DFT results

At the r2SCAN+rVV10 level, the etch step (*C)3Si• + IF5(g) → (*C)3SiF + IF4(g) (the dangling bond taking F from IF5) on (0001)-oriented 4H-SiC in which every outermost silicon atom carries one hydrogen atom (in-plane cell area of 0.98 nm²) (remark: on the hexagonally stacked one of this polytype's two terraces) shows a calculated Eg of the thin slab before reaction, surface states included of 1.74 eV and a calculated electronic gap of the thin product slab (surface states included, no gas-phase products present) of 2.82 eV. According to HSE06-D3(BJ)//r2SCAN+rVV10, the etch step (*NH)2(*O)Si(OH) + HF(g) + NH3(g) → (*NH)2SiF(OH) + *OH + NH3(g) (HF breaking the Si-O back bond, with NH3 as the proton's relay) on amorphous Si2N2O with 1.7 NH2, 3.4 OH and 3.4 NH per nm² (at the Si that starts bonded to O at 1.62, O at 1.66, N at 1.70 and N at 1.73 Å, whose 1.66 Å bond breaks, 1.18 nm² cell) (remark: its edge-sharing tetrahedra may be unusually reactive; one patch of a glass that a learned potential made; one site of one small amorphous model; the surface is metastable, as it has a lower form) has a calculated electronic gap of the thin product slab (surface states included, no gas-phase products present) of 5.26 eV, a highest occupied energy level of the slab relative to vacuum after the reaction step and removal of any gaseous product of -6.55 eV and a vacuum-aligned lowest unoccupied level of the product slab, free of gaseous products of -1.29 eV.